Calculations on AlBr3 adsorbed on Mo(111) with r2SCAN+rVV10//rev-vdW-DF2 (remark: the same calculation in rev-vdW-DF2 missed its lab check on binding energies; some starts fell apart, so it may be short-lived) yield an adsorption Gibbs free energy ΔG_ads(T, p) at T = 200 °C and p = 10 Pa, harmonic approximation of -3.31 eV, an adsorption Gibbs free energy ΔG_ads(T, p) at T = 300 °C and p = 10 Pa, harmonic approximation of -3.05 eV and an adsorption Gibbs free energy ΔG_ads(T, p) at T = 400 °C and p = 10 Pa, harmonic approximation of -2.79 eV.

With r2SCAN+rVV10//rev-vdW-DF2, we obtain for cyclic CH₂CH₂CH₂CH₂CH₂ adsorbed on the Ir(111) surface (remark: the same calculation in rev-vdW-DF2 missed its lab check on binding energies) an adsorption Gibbs free energy ΔG_ads(T, p) at T = 200 °C and p = 10 Pa, harmonic approximation of 0.34 eV, an adsorption Gibbs free energy ΔG_ads(T, p) at T = 300 °C and p = 10 Pa, harmonic approximation of 0.59 eV and an adsorption Gibbs free energy ΔG_ads(T, p) at T = 400 °C and p = 10 Pa, harmonic approximation of 0.83 eV.

With optB88-vdW//rev-vdW-DF2, we obtain for SiH₂F₂* on tetragonal MoSi₂(110) (Mo/Si termination) (remark: the same calculation in rev-vdW-DF2 missed its lab check on binding energies) an adsorption Gibbs free energy ΔG_ads(T, p) at T = 200 °C and p = 10 Pa, harmonic approximation of 0.04 eV, an adsorption Gibbs free energy ΔG_ads(T, p) at T = 300 °C and p = 10 Pa, harmonic approximation of 0.29 eV and an adsorption Gibbs free energy ΔG_ads(T, p) at T = 400 °C and p = 10 Pa, harmonic approximation of 0.54 eV.

With optB88-vdW//rev-vdW-DF2, we obtain for cyclic C(CH₂CH₃)CH₂CH₂CH₂CH₂CH adsorbed on the Ru(10-11) surface (remark: the same calculation in rev-vdW-DF2 missed its lab check on binding energies) an adsorption Gibbs free energy ΔG_ads(T, p) at T = 200 °C and p = 10 Pa, harmonic approximation of -0.24 eV, an adsorption Gibbs free energy ΔG_ads(T, p) at T = 300 °C and p = 10 Pa, harmonic approximation of 0.04 eV and an adsorption Gibbs free energy ΔG_ads(T, p) at T = 400 °C and p = 10 Pa, harmonic approximation of 0.32 eV.

Calculations on Rh(acac)(CO)₂ adsorbed on the Rh(211) surface (acac: acetylacetonate) with r2SCAN+rVV10//rev-vdW-DF2 (remark: the same calculation in rev-vdW-DF2 missed its lab check on binding energies; some starts fell apart, so it may be short-lived; the slab's lower magnetic state isn't used) yield an adsorption Gibbs free energy ΔG_ads(T, p) at T = 200 °C and p = 10 Pa, harmonic approximation of -3.40 eV, an adsorption Gibbs free energy ΔG_ads(T, p) at T = 300 °C and p = 10 Pa, harmonic approximation of -3.11 eV and an adsorption Gibbs free energy ΔG_ads(T, p) at T = 400 °C and p = 10 Pa, harmonic approximation of -2.82 eV.

With RPBE//rev-vdW-DF2, we obtain for SiCl₂ on the Si-terminated (021) facet of TiSi₂ in the C49 structure (axis convention a < c < b) (remark: the same calculation in rev-vdW-DF2 missed its lab check on binding energies) an adsorption Gibbs free energy ΔG_ads(T, p) at T = 200 °C and p = 10 Pa, harmonic approximation of -0.18 eV, an adsorption Gibbs free energy ΔG_ads(T, p) at T = 300 °C and p = 10 Pa, harmonic approximation of 0.08 eV and an adsorption Gibbs free energy ΔG_ads(T, p) at T = 400 °C and p = 10 Pa, harmonic approximation of 0.33 eV.

Calculations on WF₅ adsorbed on the W(110) surface with optB88-vdW//rev-vdW-DF2 (remark: the same calculation in rev-vdW-DF2 missed its lab check on binding energies) yield an adsorption Gibbs free energy ΔG_ads(T, p) at T = 200 °C and p = 10 Pa, harmonic approximation of -2.36 eV, an adsorption Gibbs free energy ΔG_ads(T, p) at T = 300 °C and p = 10 Pa, harmonic approximation of -2.05 eV and an adsorption Gibbs free energy ΔG_ads(T, p) at T = 400 °C and p = 10 Pa, harmonic approximation of -1.74 eV.